Cl8NbW (C2, monoclinic) / PET-MAD-S 1.6 (machine-learned potential) (remark: doubtful: it includes the strain energy of another functional's geometry) / mixing energy relative to WCl4 and NbCl4 in the C2/m structure 9.364 meV/atom